DFT results

amorphous HfO2 with 6.7 OH per nm², reaction O-H* + HfCl4 → O-HfCl3* + HCl at a full inhibitor layer of phenylphosphonic acid (bound by PhPO3H2 + OH* → PC6H5O3* + H* + H2O; 3.3 per nm²), 1.19 nm² cell, gas at 10 Pa; transition-state theory on ωB97M-V//r2SCAN+rVV10 (remark: not checked against measurements; an unconfirmed saddle; one patch of a glass that a learned potential made; with estimated vibrations); base-10 logarithm of the per-site net rate in s⁻¹ at 150 °C, assuming no competing reactions: -1.2; base-10 logarithm of the per-site net rate in s⁻¹ at 250 °C, assuming no competing reactions: 0.3; base-10 logarithm of the per-site net rate in s⁻¹ at 350 °C, assuming no competing reactions: 0.0
bare Mo(110), diethylzinc adsorbed on a full inhibitor layer of butanethiol (bound by BuSH → C4H9S* + ½ H2; 5.9 per nm²), less one molecule per cell,, 1.54 nm² cell; transition-state theory on optB88-vdW//r2SCAN+rVV10 (remark: not checked against measurements; with estimated vibrations); lg(k_des/s⁻¹), molecular desorption, T = 150 °C: 11.8; lg(k_des/s⁻¹), molecular desorption, T = 250 °C: 12.8
amorphous SiO₂ with 4.1×10¹⁴ OH/cm², (1,3-cyclohexadiene)(methylcyclopentadienyl)iridium adsorbed, 1.45 nm² cell; ωB97M-V//r2SCAN+rVV10 (remark: not checked against measurements; one patch of a glass that a learned potential made; the slab has a lower form); molecular ΔE_ads (negative for binding): -1.17 eV
bare Ru(0001) surface, reaction Ru(EtCp)2 → C14H17Ru* + H* (by C-H scission; Ru(EtCp)2 = bis(ethylcyclopentadienyl)ruthenium) at a full inhibitor layer of (tert-butyl)(dimethylamino)dimethylsilane (bound by SiMe2(tBu)(NMe2) → SiC8H20N* + ½ H2; 1.9 per nm²), less one molecule per cell,, 1.57 nm² cell; r2SCAN+rVV10 (remark: an unconfirmed saddle; the inhibitors move aside, over an unknown barrier); reacting C-H distance at the transition state: 1.56 angstrom; reacting H-Ru distance at the transition state: 1.78 angstrom; reacting C-Ru distance at the transition state: 2.09 angstrom
bare W(110), reaction [C6H5N]H* + Hf(OiPr)4 → [C6H5N]Hf(OiPr)3* + iPrOH (Hf(OiPr)4 = tetraisopropoxohafnium) at a full inhibitor layer of aniline (bound by aniline → C6H6N* + ½ H2; 2.7 per nm²), 1.48 nm² cell, gas at 10 Pa; transition-state theory on rev-vdW-DF2//r2SCAN+rVV10 (remark: not checked against measurements; the separated products may be too high; with estimated vibrations); k_B T² d ln k_des/dT for the gaseous product at 250 °C: 0.88 eV; log10 k_des (k_des in s⁻¹) for the gaseous product at 250 °C: 8.3
bare TiN(100), Mo(CO)6 adsorbed on a full inhibitor layer of aniline (bound by aniline → C6H6N* + ½ H2; 4.5 per nm²), less one molecule per cell,, 1.78 nm² cell; r2SCAN+rVV10 (remark: not checked against measurements; its electronic state is in doubt); molecular ΔE_ads (negative for binding): -0.64 eV
bare Cu(111) surface, bis(acetylacetonato)dicarbonylruthenium adsorbed on a full inhibitor layer of aniline (bound by aniline → C6H6N* + ½ H2; 5.4 per nm²), less one molecule per cell,, 1.48 nm² cell, gas at 10 Pa; transition-state theory on r2SCAN+rVV10 (remark: not checked against measurements; with estimated vibrations); log10 of the equilibrium fractional coverage by the intact molecule at 250 °C, ignoring reactions: -10.3
Ge(100) (2×1) reconstructed surface with every dimer atom capped by one H, reaction AsH3 → AsH2* + H*, 1.28 nm² cell; rev-vdW-DF2//r2SCAN+rVV10 (remark: not checked against measurements); reaction energy with the products still adsorbed, referenced to the separated reactants: 0.38 eV
β-Si3N4(0001) with 6.0 OH and 6.0 NH per nm², carrying the product of O-H* + Ru(EtCp)(NC4H4) → O-Ru(EtCp)* + pyrrole, reaction Ru(EtCp)* + H2 → RuH(EtCp)* + H* (with that H on an atom that held the fragment), 1.50 nm² cell, gas at 10 Pa; transition-state theory on rev-vdW-DF2//r2SCAN+rVV10 (remark: not checked against measurements; the slab has a lower form); Arrhenius activation energy referenced to the adsorbed state at 250 °C: 1.03 eV; log10 of the surface reaction rate constant relative to the adsorbed state, k in s⁻¹, T = 250 °C: 3.0; common logarithm of the rate coefficient for the reverse process (per second) at 250 °C: 8.9; log10 of forward reaction events per site per second at 250 °C, disregarding the reverse reaction: -2.9
amorphous Al₂O₃ with 7.2×10¹⁴ OH/cm², Mo(CO)6 adsorbed on a full inhibitor layer of octylphosphonic acid (bound by OctPO3H2 → OctPO3H2*; 4.5 per nm²), 1.11 nm² cell; ωB97M-V//r2SCAN+rVV10 (remark: not checked against measurements; one patch of a glass that a learned potential made; the reference layer relaxed to a lower form; the slab has a lower form); molecular ΔE_ads (negative for binding): -0.57 eV
clean C54-TiSi₂(001) surface, reaction HfCp(OMe)3 → C8H13HfO3* + H* (by C-H scission; HfCp(OMe)3 = (cyclopentadienyl)trimethoxohafnium), 1.57 nm² cell; optB88-vdW//r2SCAN+rVV10 (remark: r2SCAN+rVV10 missed its lab check on barriers; other bonds change too; the slab has a lower form); activation barrier from the adsorbed state: 0.95 eV; E_TS relative to the separated reactants: -2.45 eV
hydrogen-terminated silicon (110) surface with one H atom on each topmost Si, Ge2H6 adsorbed, 1.25 nm² cell; transition-state theory on optB88-vdW//r2SCAN+rVV10 (remark: not checked against measurements); lg(k_des/s⁻¹), molecular desorption, T = 150 °C: 12.4; lg(k_des/s⁻¹), molecular desorption, T = 250 °C: 13.0
bare CoSi2(111), ending in a Si-Co-Si trilayer, reaction HfCl4 → HfCl3* + Cl* at a full inhibitor layer of butanethiol (bound by BuSH → C4H9S* + H*; 3.6 per nm²), less one molecule per cell,, 1.10 nm² cell, gas at 10 Pa; transition-state theory on r2SCAN+rVV10 (remark: not checked against measurements; from a constrained structure, not a true saddle; the product can fall back, so it assumes a further step that takes 1 s; the top may be a constrained point on the way into the layer; with estimated vibrations); base-10 logarithm of the per-site net rate in s⁻¹ at 150 °C, assuming no competing reactions: -2.4; base-10 logarithm of the per-site net rate in s⁻¹ at 250 °C, assuming no competing reactions: -4.5; base-10 logarithm of the per-site net rate in s⁻¹ at 350 °C, assuming no competing reactions: -5.8
uncovered cubic TaN(100) in a distorted form, reaction MoO2(acac)2 → C10H13MoO6* + H* (by C-H scission, on the surface's metal atoms; MoO2(acac)2 = bis(acetylacetonato)dioxomolybdenum), 1.54 nm² cell, gas at 10 Pa; transition-state theory on optB88-vdW//r2SCAN+rVV10 (remark: r2SCAN+rVV10 missed its lab check on sticking probabilities; a structure isn't fully relaxed; assumes that the H is carried off; crowded by its periodic images; its electronic state is in doubt; other bonds change too; the adsorbed molecule has a nearly broken bond; the ideal slab's distortion is peculiar to this cell); base-10 logarithm of the per-site net rate in s⁻¹ at 150 °C, assuming no competing reactions: 4.2; base-10 logarithm of the per-site net rate in s⁻¹ at 250 °C, assuming no competing reactions: 4.1; base-10 logarithm of the per-site net rate in s⁻¹ at 350 °C, assuming no competing reactions: 4.1; base-10 logarithm of the per-site net rate in s⁻¹ at 450 °C, assuming no competing reactions: 4.0